low-density amorphous structure of InGaZnO4 at 4.75 grams per cubic centimetre, O atom (bonded to 2 Ga and 1 Zn at 1.83 to 2.00 Å), sample 3, generated by quenching, no defect introduced by r²SCAN (remark: such values missed their lab check; a learned potential made the glass) => quadrupole coupling C_Q of ¹⁷O 5.82 MHz, field-gradient asymmetry η 0.22